Computed values

At the RPBE//rev-vdW-DF2 level, a CH3CH(CH2)CH3 overlayer on the Al/Cu-terminated η2-CuAl(001) surface, indexed with b < c < a (1.23 nm² cell) (remark: not checked against measurements) shows an average formation energy per adsorbate at a coverage of 0.8 nm⁻², relative to gas-phase CH4 and H2 of 2.86 eV, an average formation energy per adsorbate at a coverage of 1.6 nm⁻², relative to gas-phase CH4 and H2 of 2.90 eV, an average formation energy per adsorbate at a coverage of 2.4 nm⁻², relative to gas-phase CH4 and H2 of 2.96 eV, an average formation energy per adsorbate at a coverage of 3.2 nm⁻², relative to gas-phase CH4 and H2 of 3.01 eV, an average formation energy per adsorbate at a coverage of 4.1 nm⁻², relative to gas-phase CH4 and H2 of 3.19 eV and an average formation energy per adsorbate at a coverage of 4.9 nm⁻², relative to gas-phase CH4 and H2 of 3.64 eV.